First-principles data

TlBa2O7H7 (C2/c) / HSE06 / calculated band gap: 4.11 eV
Ca4GaAl3 (Pmm2) / r2SCAN / permittivity at 633 nm (ε1): -7.2 / permittivity at 633 nm (ε2): 14
Cs3VCl6 (P21/c) / r2SCAN+U+rVV10 / nearest neighbours (V–Cl): 2.40 Å / nearest neighbours (Cs–Cl): 3.27 Å
CrMnLaSr3O8 (Amm2) / r2SCAN+U / shear modulus: 87.4 GPa / Young's modulus: 219 GPa / Poisson ratio: 0.25 / density: 5.79 g/cm³ / hydrostatic bulk modulus: 147 GPa / universal anisotropy index: 0.06
Ir3Ru5 (Pmm2), 193Ir Mössbauer spectrum / r2SCAN / mean isomer shift against Ir metal: 0.45 mm/s
NiTiP2O8 (R3) / r2SCAN+U / largest spin moment within a sphere: 1.76 μB
MoTiSr2O6 (C2/m) / r2SCAN+U / density: 5.55 g/cm³
Ag3CoC6N6 (P-31m) / r2SCAN / energy above hull: 370 meV/atom / cohesive energy: 5.12 eV/atom / density: 3.14 g/cm³